Simulation summary

Compound; Space group; Case; Theory; Remark; Result
amorphous InGaZnO4 (cooled at 3 K/ps); -; 24 Ga atoms, defect-free, quenched sample 6; r2SCAN; "not checked against measurements; a learned potential made the glass"; "standard deviation of per-atom Ga 1s binding-energy shifts in the initial-state approximation 0.20 eV; lowest initial-state Ga 1s core-level shift (CLS) with respect to the mean binding energy -0.26 eV; most positive initial-state Ga 1s chemical shift from the average binding energy of these gallium atoms 0.44 eV"
fluorinated m-HfO2(-111) at a coverage of 18.3 F atoms nm⁻²; -; O atom (bonded to C, and to Hf of the surface) of intact adsorbed CoCp(CO)2, 0.76 nm⁻² coverage; r2SCAN ΔSCF on r2SCAN+rVV10 geometries; "not checked against measurements; the surface is metastable, as it has a lower form; a bond of the surface opens"; "core-level O 1s binding-energy shift (relative to O bonded to C in gaseous CoCp(CO)2) 0.58 eV; initial-state part of the O 1s shift (relative to O bonded to C in gaseous CoCp(CO)2) 1.74 eV; final-state (screening) part of the O 1s shift (relative to O bonded to C in gaseous CoCp(CO)2) -1.16 eV"
amorphous mixed oxide of indium, gallium and zinc in the atomic proportions 2:2:1; -; O atom (neighbours Ga at 1.87 Å (which has 4 O), Zn at 2.03 Å (4 O), In at 2.26 Å (6 O), In at 2.61 Å (6 O)), melt-quench model no. 8, without defects, 1 eV smearing, energy calibration from the experimental ZnO peak position; LAK with a full core hole on r2SCAN geometries; "not checked against measurements; a learned potential made the glass"; "O K-edge absorption cross section at the 1st of 3 peaks 1.15 Mb; absolute height of the 2nd of 3 peaks in the oxygen K-edge absorption spectrum 0.87 Mb; maximum cross-section of the 3rd of 3 peaks in the O K-edge absorption spectrum 0.31 Mb"
Pb2ZrTiO6; R3m; As on O's site, on the 9b site with 1 Zr + 1 Ti + 1 Pb neighbours at a mean 2.19 Å; r2SCAN with HSE06 band edges; "an unsure finite-size correction; the host's gap is unsure; this method missed its lab check"; "(7+/5+) charge transition level above the VBM 1.03 eV; (7+/5+) charge transition level below the CBM 2.85 eV"
added fluorine atom in amorphous Ru70Ta30; -; in one cell, at the most stable site, with nearby atoms Ta 2.08, Ta 2.10, Ru 2.33, Ru 2.35 Å away; r2SCAN; a learned potential made the glass; "q_Bader(F) -0.80 e; approx. partial volume V_F 7.9 Å^3; max. host atom displacement (Ta moves most) 0.93 Å"
hydrogen loss from adsorbed CH3CH2I (CH3CH2I* → CH3CHI* + H*) on the Ir(111) slab carrying 1.9 preadsorbed C5H4Me groups per nm²; -; supercell area of 1.61 nm²; optB88-vdW//rev-vdW-DF2; "the same calculation in rev-vdW-DF2 missed its lab check on clean surfaces' barriers; the barrier may be too high, as the path starts above the reactants' lowest state; any barrier to entering the layer is left out"; E_TS relative to the gas-phase reactant 0.10 eV
MoSi2; I4/mmm; cleavage through a sheet of Pd on Mo sites in the (001) plane, C11b structure, 2.44 Pd per nm² or 1 per 4 primitive cells of the plane, neutral cell, cut between atomic planes 1.33 Å apart, with Si outermost on both sides; r2SCAN; not checked against measurements; "change in rigid work of separation per Pd atom relative to the pure crystal -1.87 eV; maximum traction under rigid separation 31.7 GPa; relative shift of the maximum traction from the pure-crystal value -10.3 %"
amorphous In-Zn oxide (In:Zn = 5:1); -; In atom (bonded to 5 O at 2.08 to 2.22 Å), defect-free, quenched sample 7; HSE06 on r2SCAN geometries; "such values missed their lab check, which had only other elements; a learned potential made the glass"; ¹¹⁵In quadrupolar coupling constant C_Q -206 MHz
the reaction SiHCl3* → SiHCl2* + Cl* on Ru/Si-terminated CsCl-type RuSi(110) precovered with 12.3 O per nm²; -; 0.97 nm² cell; RPBE//rev-vdW-DF2; "the layer has a lower arrangement that the search missed; the barrier may be too high, as the path starts above the reactants' lowest state; the surface itself rearranges; counts from the reactant's rearranged layer; the top may be too high, as its layer is in a higher form than the reactant's; the search may have missed a lower arrangement of the layer; may include a further rebuilding of the surface"; E_TS relative to the gas-phase reactant 3.96 eV
amorphous In-Zn-O with In:Zn = 1:5; -; "O atom (bonded to 1 In and 3 Zn; 3.16 Å from the defect) at an O vacancy (charge +2; the missing O was bonded to 4 Zn; nearest metals Zn at 2.1 Å, Zn at 2.4 Å, Zn at 2.5 Å, Zn at 3.1 Å and Zn at 3.2 Å)"; r2SCAN; "such values missed their lab check; a learned potential made the glass; includes a lasting rearrangement of the glass"; "¹⁷O C_Q 4.64 MHz; asymmetry η_Q of the quadrupole coupling tensor 0.19"
Cl on O's site in amorphous In-Ga-Zn oxide (In:Ga:Zn = 1:4:1); -; mean over sites; r2SCAN; "a learned potential made the glass; not checked against measurements; some of its traps are shallow in r2SCAN, and may ionise in a larger cell"; (+/-) charge transition level below the CBM -0.65 eV
gaseous MnCp(CO)(CNMe)⁻; -; doublet, anion of: carbonyl(cyclopentadienyl)(methyl isocyanide)manganese; ωB97X-D3(BJ); -; "min. Mn-C distance (centre to ligand) 1.758 Å; max. central atom-ligand distance d(Mn-C) 2.237 Å; bond angle ∠(C–Mn–C) 90 °; C-Mn-Cp angle (min.) 134 °; greatest angle between the Mn–C and Mn–Cp vectors 136 °"
reaction TiO(CH3CH(CH3)O)* → Ti(CH3CH(CH3)O)* + O* on N/Ti-terminated TiN(100); -; -; RPBE//rev-vdW-DF2; this method puts whole depositions too far uphill; energy of reaction with all species adsorbed separately 2.15 eV
sapphire (aluminum oxide); -; Au substitutional on Al (Au_Al), charge -1, spin 1/2, about C1 symmetry, nucleus: O with 3 Al at 1.82 to 1.95 Å and 1 Au at 2.28 Å, 2.28 Å from the atom with the most spin; DD-PBE0 on HSE06 geometries; -; "¹⁷O isotropic hyperfine coupling constant -50.3 MHz; A_dip(¹⁷O) (A∥ = A_iso + 2A_dip) -16.2 MHz; C_Q(¹⁷O) 2.03 MHz; ∫(ρ↑ − ρ↓) dV over the atom's Voronoi cell 0.091 electrons"
gas-phase reaction W(OH)Cl4 + H2O → W(OH)2Cl3 + HCl; -; -; ωB97X-D3(BJ); -; "length of the reacting W–Cl bond in the first reactant 2.24 Å; first-reactant Mayer bond order for the W–Cl bond that undergoes reaction 1.20; Hirshfeld charge of W in the first reactant 0.59 e; R_H–O (reacting bond in reactant 2) 0.96 Å; H–O Mayer bond order in the second reactant (reacting bond) 1.00"
anatase TiO2 (I41/amd) containing 9.1×10²⁰ cm⁻³ substitutional W on Ti sites (3.12% site fraction); -; without spin-orbit coupling, periodic arrangement of neutral dopant atoms, undoped bulk r2SCAN cell dimensions; LAK on r2SCAN geometries; not checked against measurements; number of free electrons per dopant atom 2
c-boron nitride; -; N-on-B antisite defect (N_B), N↑ − N↓ equivalent to 1 μB at q = -1 and 0 μB at q = -2, higher-lying local minimum at q = -1; HSE06; such values missed their lab check; "Franck–Condon shift d_FC in charge state -1, from the geometry of charge state -2 0.72 eV; HR factor, q = -1, starting at the q = -2 geometry 8.7; effective mode energy in charge state -1, one-dimensional -1/-2 configuration coordinate 73 meV; Franck–Condon shift d_FC in charge state -2, from the geometry of charge state -1 0.89 eV; HR factor, q = -2, starting at the q = -1 geometry 9.9; effective mode energy in charge state -2, one-dimensional -1/-2 configuration coordinate 83 meV"
two-dimensional TaOI2 monolayer with the NbOI2-type lattice; -; zero-polarization structure, full cell relaxation; r2SCAN; "not checked against measurements; it has no polar well"; relative energy (polar phase set to zero) 0.0 meV per 8-atom cell
reaction Al(acac)Cl* → AlCl* + acac* on Al/Cu-terminated θ-CuAl2(101); -; acac: acetylacetonate; harmonic transition-state theory on rev-vdW-DF2; "this method missed its lab check on barriers; DFT didn't follow the whole path"; "log10 k_fwd (s⁻¹) at 200 °C 2.4; log10 k_fwd (s⁻¹) at 300 °C 4.6; log10 k_fwd (s⁻¹) at 400 °C 6.1; base-10 logarithm of the per-site reverse rate constant in s⁻¹ at 300 °C and unit coverages 9.0"
gallium nitride; -; In–Cd defect pair (In_Ga–Cd_Ga), charge 0, spin 1/2, about Cs symmetry, nucleus: Ga with 4 N at 1.93 to 1.95 Å, 1.94 Å from the atom with the most spin; PBEsol on HSE06 geometries; the isotropic part lacks core polarization; "isotropic hyperfine parameter a(⁶⁹Ga) -39.3 MHz; dipolar hyperfine coupling T(⁶⁹Ga) (A∥ = A_iso + 2T) -1.03 MHz"
SiO2(101) (α-cristobalite, 4.9 single silanols/nm²); -; "band of the Si-O stretch of O bonded to Hf and Si (mixed with the Hf-O stretch of O bonded to Hf and Si; one mode per cell) at the reacting site after the step O-H* + HfCp2Cl2 → O-Hf(C5H5)2Cl* + HCl, 1.6 nm² surface cell"; r2SCAN+rVV10; the product may have lower forms; "mean bond length ⟨r⟩ of the stretching bonds 1.603 Å; axial component of the bond's Cartesian interatomic force constant 26.4 eV/Å²; weight of the assigned motion in the band 71 %"
HfSiO4; I41/amd; Fe on Hf's site, charge -1, spin 5/2, about D2d symmetry, nucleus: Fe with 8 O at 2.07 to 2.32 Å, part of the defect and with the most spin; DD-PBE0 on HSE06 geometries; "transition-metal guests' couplings missed their lab check; the orbital term is left out, and may be large"; "⁵⁷Fe isotropic HFC constant -22.5 MHz; iron-57 axial hyperfine constant (A∥ − A_iso)/2 -0.17 MHz"
calcium fluoride; Fm-3m, #225; Sn hopping between interstitial positions, path: the lowest for long-range travel, charge +2; r2SCAN; "depends on the cell's size; a rival form or path lies close; not checked against measurements"; "ΔP_min, lowest principal value of the transition-state elastic dipole tensor less the orientational average of the ground-state one (P > 0 for expansion) -0.4 eV; middle eigenvalue of ΔP = P_saddle − ⟨P_ground state⟩, with ⟨ ⟩ the average over orientations (positive for lattice expansion) 1.9 eV; largest principal value of the saddle-point elastic dipole tensor relative to the orientationally averaged ground-state dipole tensor (positive for lattice expansion) 7.6 eV"
bare Si0.5Ge0.5(100), with buckled dimers (p(2×2)); -; "C atom (in CH3; bonded to 3 H, and to Si of the surface) of reacted AlMe2(OiPr) (split into C4H10AlO (on Ge and Si) and CH3 (on Si)), coverage 0.82 per nm²"; r2SCAN ΔSCF on r2SCAN+rVV10 geometries; "its lab check passed, but had no case like this; one random arrangement of the alloy; other products may be lower"; E_B(C 1s) (adsorbate-free surface E_vac = 0, calibrated to one experimental line) 288.95 eV
bare θ-TaN(0001), ending in Ta; -; "O atom (in C2H5O; bonded to C, and to 3 Ta of the surface) of reacted EtOH (split into C2H5O (on Ta) and H (on Ta)), 1.12 nm⁻² coverage"; RPBE ΔSCF on r2SCAN+rVV10 geometries; "not checked against measurements; the surface is metastable, as it has a lower form; other products may be lower"; core-level O 1s binding-energy shift (relative to O bonded to H and C in gaseous EtOH, after adding the adsorbate-free surface's work function) -1.25 eV
iridium monosilicide; Pnma, #62; Li dissolved, element-rich limits at μ_i = μ_i(pure element) or where a vacancy formation energy reaches zero, other compounds neglected; RPBE on r2SCAN geometries; the same calculation in r2SCAN missed its lab check; "Q (V_Si mechanism, equilibrium, Ir-rich, from the most stable site) 2.52 eV; activation energy for Si-vacancy-mediated diffusion at equilibrium under Si-rich conditions, referenced to the most stable site 6.50 eV"
gaseous RhCp(thf); -; name: (cyclopentadienyl)(tetrahydrofuran)rhodium; G0W0@ωB97X-D3(BJ)//ωB97X-D3(BJ); not checked against measurements; "ionization energy of occupied level 19, counted from the highest, degenerate levels grouped 16.9 eV; ionization energy of occupied level 20, counted from the highest, degenerate levels grouped 17.2 eV; ionization energy of occupied level 21, counted from the highest, degenerate levels grouped 17.7 eV; ionization energy of occupied level 22, counted from the highest, degenerate levels grouped 20.1 eV; ionization energy of occupied level 23, counted from the highest, degenerate levels grouped 20.6 eV; ionization energy of occupied level 24, counted from the highest, degenerate levels grouped 21.8 eV"
atomic sulfur on the stepped (211) surface of rhodium; -; 1.4 S atoms per nm², energetically preferred site; BEEF-vdW on rescaled rev-vdW-DF2 geometries; the same calculation in rev-vdW-DF2 missed its lab check on pure metals; adsorption energy of S relative to H2S(g) − H2(g) (negative = exothermic) -2.30 eV
indium phosphide; -; vacancy–S defect pair (Vac_In–S_P), charge -2, atom: S with 3 In at 2.55 Å, part of the defect; r2SCAN; -; ground-state q_Bader(S) -0.81 e
Zn2SnO4 (P4122) with W on 3.12% of the Zn sites (7.7×10²⁰ cm⁻³); -; periodic array of neutral dopants, site beside 6 O, at the undoped r2SCAN lattice, site symmetry 2, no spin-orbit coupling; LAK on r2SCAN geometries; not checked against measurements; Fermi level position above the CBM 0.901 eV
amorphous mixed oxide of indium, gallium and zinc in the atomic proportions 2:3:1; -; "Ga atom (neighbours O at 1.84, 1.86 and 1.93 Å; H at 1.58 Å; nearest metal In at 2.90 Å; 1.58 Å from the defect) at an O vacancy with one H 6.0 Å away (charge -1; as H on metal; the missing O was bonded to 1 In and 2 Ga; the metals nearest to the vacant site are In at 2.0 Å, Zn at 2.3 Å, Ga at 2.5 Å, Ga at 3.0 Å and In at 3.1 Å)"; r2SCAN; "not checked against measurements; a learned potential made the glass; it may ionize in a larger cell; metals trap two of the electrons, and in HSE06 such forms are almost never as stable as charge +1; without the cell's charged background, about 0.2 eV higher per unit of positive charge; with the core hole its sign may differ"; "Ga 1s binding energy shift without final-state effects, relative to the Ga average in the defect-free film 0.29 eV; change in the atom's initial-state Ga 1s binding energy on introducing the defect 0.03 eV"
BN in the cubic F-43m structure with 1.56% of the B atoms replaced by Sn (1.3×10²¹ cm⁻³); -; regularly spaced neutral dopants, constrained to the pristine r2SCAN cell; r2SCAN; not checked against measurements; Δ_SOC(E_F − E_C) for the undoped host with rigid bands at the same electron concentration n 0.000 eV